La3LuNa4O4 (I4mm) by optPBE-vdW => electronic DOS in a window of about ±0.4 eV centered on the Fermi energy 0.440 states/eV per atom
ordered Rh<sub>5</sub>Zn<sub>0.5</sub>Cd<sub>0.5</sub> (I4/mmm, no. 139) by r²SCAN => electronic DOS in a window of about ±0.4 eV centered on the Fermi energy 1.196 states/eV per atom, maximum phonon frequency at Γ (simulation cell) 229.3 1/cm, excess enthalpy over a mechanical mixture of P4/mmm Rh<sub>5</sub>Zn and P4/mmm Rh<sub>5</sub>Cd 11.31 meV atom⁻¹
SnGe<sub>13</sub> (I-4m2, no. 119) by DFT-LDA => electronic DOS in a window of about ±0.4 eV centered on the Fermi energy 0.055 states/eV per atom
ScNi (R-3m) by DFT-LDA => electronic DOS in a window of about ±0.4 eV centered on the Fermi energy 0.675 states/eV per atom
SrAgI<sub>6</sub> (P-1, no. 2) by DFT-LDA (remark: doubtful: it relaxed to a cell whose proportions differ from the given one's by over 8%) => electronic DOS in a window of about ±0.4 eV centered on the Fermi energy 0.495 states/eV per atom
In<sub>2</sub>SnPb (F222, no. 22) by r²SCAN => electronic DOS in a window of about ±0.4 eV centered on the Fermi energy 0.485 states/eV per atom, excess enthalpy over a mechanical mixture of I41/amd InSn and I41/amd InPb 4.324 meV atom⁻¹
Ta<sub>2</sub>TiSnS<sub>8</sub> (P-1, no. 2) by rVV10 => electronic DOS in a window of about ±0.4 eV centered on the Fermi energy 0.408 states/eV per atom, polycrystalline shear modulus in the Voigt-Reuss-Hill approximation 25.17 GPa, polycrystalline Young's modulus (Hill) 61.50 GPa, maximum phonon frequency at Γ (simulation cell) 335.8 1/cm, Poisson's ratio (Hill) 0.222
Sn<sub>3</sub>CdZn<sub>2</sub>O<sub>6</sub> (P3m1, no. 156) by GGA-PBEsol => electronic DOS in a window of about ±0.4 eV centered on the Fermi energy 0.179 states/eV per atom
BaGaSi (P-6m2, no. 187) by GAM => electronic DOS in a window of about ±0.4 eV centered on the Fermi energy 0.532 states/eV per atom
AgAu<sub>3</sub>Sn (Cm, no. 8) by GGA-PBEsol => electronic DOS in a window of about ±0.4 eV centered on the Fermi energy 0.300 states/eV per atom, maximum phonon frequency at Γ (simulation cell) 135.5 1/cm, excess enthalpy over a mechanical mixture of I4/m Ag<sub>4</sub>Sn and I4/m Au<sub>4</sub>Sn -26.27 meV atom⁻¹
HfNbVN3 (P312) by PBEsol+SOC => electronic DOS in a window of about ±0.4 eV centered on the Fermi energy 0.465 states/eV per atom, maximum atom-resolved spin moment 1.040 Bohr magnetons, maximum on-site orbital magnetic moment (absolute value) 0.035 Bohr magnetons
CaIn<sub>2</sub>Bi (C2/m, no. 12) by r2SCAN+SOC => electronic DOS in a window of about ±0.4 eV centered on the Fermi energy 0.421 states/eV per atom
4Hb-TaS<sub>2</sub> (P6<sub>3</sub>/mmc, no. 194), -2.25% (11-20) biaxial strain by HSE03 => electronic DOS in a window of about ±0.4 eV centered on the Fermi energy 0.445 states/eV per atom
FeNiPd<sub>7</sub> (Fmm2, no. 42) by r²SCAN => electronic DOS in a window of about ±0.4 eV centered on the Fermi energy 0.771 states/eV per atom, spin polarisation in the vicinity of the Fermi level -47.42 %, maximum atom-resolved spin moment 3.560 Bohr magnetons, excess enthalpy over a mechanical mixture of Fmmm Fe<sub>2</sub>Pd<sub>7</sub> and Fmmm Ni<sub>2</sub>Pd<sub>7</sub> -18.74 meV atom⁻¹
SrMgAg2Al2 (C2/m) by WC => electronic DOS in a window of about ±0.4 eV centered on the Fermi energy 0.403 states/eV per atom
Ag<sub>2</sub>O (Pnma, no. 62) by DFT-LDA => electronic DOS in a window of about ±0.4 eV centered on the Fermi energy 0.253 states/eV per atom
CaHfZrIr2 (I-4m2) by DFT-LDA => electronic DOS in a window of about ±0.4 eV centered on the Fermi energy 0.634 states/eV per atom
Zr<sub>4</sub>Ti<sub>2</sub>O<sub>3</sub> (C2/m, no. 12) by GGA-PBEsol => electronic DOS in a window of about ±0.4 eV centered on the Fermi energy 0.440 states/eV per atom, polycrystalline shear modulus in the Voigt-Reuss-Hill approximation 90.39 GPa, polycrystalline Young's modulus (Hill) 231.6 GPa, maximum phonon frequency at Γ (simulation cell) 461.4 1/cm, excess enthalpy over a mechanical mixture of P-3m1 Ti<sub>2</sub>O and P-3m1 Zr<sub>2</sub>O 58.36 meV atom⁻¹, Poisson's ratio (Hill) 0.281
Mo4Se7S (Cm), on the lattice of Zr4Se7S by r²SCAN => electronic DOS in a window of about ±0.4 eV centered on the Fermi energy 0.712 states/eV per atom, spin polarisation in the vicinity of the Fermi level 10.05 %, maximum atom-resolved spin moment 1.075 Bohr magnetons
CuMgO₂ (No. 67) by DFT-LDA => electronic DOS in a window of about ±0.4 eV centered on the Fermi energy 0.261 states/eV per atom
CaYbCo<sub>4</sub>Ge<sub>4</sub> (Cmmm, no. 65) by r²SCAN (remark: doubtful) => electronic DOS in a window of about ±0.4 eV centered on the Fermi energy 1.417 states/eV per atom
ordered LaAg<sub>3</sub>Al<sub>0.5</sub>Ga<sub>1.5</sub> (P-6m2, no. 187), lattice fixed to that of Sr<sub>2</sub>Ag<sub>6</sub>AlGa<sub>3</sub> by r2SCAN+SOC => electronic DOS in a window of about ±0.4 eV centered on the Fermi energy 0.534 states/eV per atom
Mg<sub>2</sub>HgO<sub>3</sub> (P4/nmm, no. 129) by GGA-PBEsol => electronic DOS in a window of about ±0.4 eV centered on the Fermi energy 0.071 states/eV per atom
ordered Hf<sub>0.5</sub>Zr<sub>0.5</sub>O (P321, no. 150) by DFT-LDA => electronic DOS in a window of about ±0.4 eV centered on the Fermi energy 0.085 states/eV per atom